optB88-vdW//rev-vdW-DF2 predicts that Cl* on Ni-terminated delta-Ni2Si(100), axes b < a < c, pre-covered by 2.9 PF3*/nm² (1.05 nm² surface supercell) (remark: the same calculation in rev-vdW-DF2 missed its lab check on clean surfaces) has an adsorption energy E_ads (negative = bound) of -3.46 eV and a ΔE_ads relative to the clean surface (positive = weaker adsorption) of 0.05 eV.

RPBE//rev-vdW-DF2 gives CH3* on C6H6-precovered Si-terminated t-MoSi2(112) (1.8 C6H6 per nm²) (1.65 nm² surface supercell) (remark: the same calculation in rev-vdW-DF2 missed its lab check on clean surfaces; an adsorbed state may be short-lived) an adsorption energy E_ads (negative = bound) of -2.13 eV.

r2SCAN+rVV10//rev-vdW-DF2 predicts that adsorbed Si2H6 on Mo(321) with preadsorbed I at 5.4 atoms/nm² (1.11 nm² surface supercell) (remark: the same calculation in rev-vdW-DF2 missed its lab check on clean surfaces; the layer rearranges into a higher form than its reference, and a lower one may exist; an adsorbed state may be short-lived; it may split as it lands) has an adsorption energy E_ads (negative = bound) of -1.34 eV and a ΔE_ads relative to the clean surface (positive = weaker adsorption) of 1.83 eV.

RPBE//rev-vdW-DF2 gives AlH(CH3)2 on Al-terminated Al3Ti(110) with 3.6 preadsorbed CH3CH(CH3)O per nm² (1.4 nm² surface supercell) (remark: the same calculation in rev-vdW-DF2 missed its lab check on clean surfaces; the layer rearranges into a higher form than its reference, and a lower one may exist; an adsorbed state may be short-lived) an adsorption energy E_ads (negative = bound) of 0.35 eV.

rev-vdW-DF2 predicts that Al(CH3CH(CH2)CH3)2(iPr-amd) adsorbed on Al-terminated NiAl(100) (iPr-amd: N,N'-diisopropylacetamidinate) (remark: this method missed its lab check) has an adsorption energy E_ads (negative = bound) of -2.06 eV and an E_f (vs. Al(s), CH4(g), NH3(g), H2(g)) of 8.44 eV.

HSE06-D3//r2SCAN+rVV10 predicts that trisilylamine adsorbed on bare bixbyite Y2O3(111) (associative (non-dissociative) adsorption at 0.52 nm⁻²) (remark: not checked against measurements; at best metastable, as a reacted form is lower in r2SCAN+rVV10) has an adsorption energy (negative if bound) of -2.43 eV.

rev-vdW-DF2 predicts that WF6 adsorbed on bare ZrN(100) (coverage 0.73 per nm², intact) (remark: the same calculation in r2SCAN+rVV10 missed its lab check) has an adsorption energy (negative if bound) of -4.39 eV.

optB88-vdW//rev-vdW-DF2 predicts that adsorbed HCOOH on Ru(0001) with preadsorbed F at 11.8 atoms/nm² (1.02 nm² surface supercell) (remark: the same calculation in rev-vdW-DF2 missed its lab check on clean surfaces) has an adsorption energy E_ads (negative = bound) of -1.42 eV and a ΔE_ads relative to the clean surface (positive = weaker adsorption) of -0.55 eV.

rev-vdW-DF2 predicts that Rh(CH2CHCH2)3 on Rh(111) with 1.9 preadsorbed CH2CHCH2 per nm² (1.57 nm² surface supercell) (remark: this method missed its lab check on clean surfaces) has an adsorption energy E_ads (negative = bound) of -1.52 eV.

rev-vdW-DF2 gives SiH2I2 on the bare aluminum (111) surface (associative (non-dissociative) adsorption at 0.91 nm⁻²) (remark: the same calculation in r2SCAN+rVV10 missed its lab check) an adsorption energy (negative if bound) of -1.55 eV.

r2SCAN+rVV10//rev-vdW-DF2 gives Cl(ads) on CoSi(100) with Co/Si termination and 10.2 O(ads) per nm² already present (1.17 nm² surface supercell) (remark: the same calculation in rev-vdW-DF2 missed its lab check on clean surfaces; the surface itself rearranges; the energy of spin polarization is rev-vdW-DF2's; the layer rearranges into a lower form than its reference; may include a further rebuilding of the surface; the slab's lower magnetic state isn't used) an adsorption energy E_ads (negative = bound) of -3.40 eV.

r2SCAN+rVV10//rev-vdW-DF2 predicts that Ni(CH2CHCH2)2 adsorbed on (111)-oriented, Ni/Si-terminated NiSi after prior adsorption of 2.6 H atoms per nm² (1.16 nm² surface supercell) (remark: the same calculation in rev-vdW-DF2 missed its lab check on clean surfaces; the layer rearranges into a higher form than its reference, and a lower one may exist) has an adsorption energy E_ads (negative = bound) of -2.58 eV and a ΔE_ads relative to the clean surface (positive = weaker adsorption) of 0.98 eV.